First-principles data

r2SCAN predicts that AlCa3Sb3 (Pnma) has an E_f of -1.02 eV/atom.
r2SCAN predicts that alpha-neodymium metaborate has a calculated density of 4.46 g/cm³ and a formation energy with respect to competing phases of -14 meV/atom.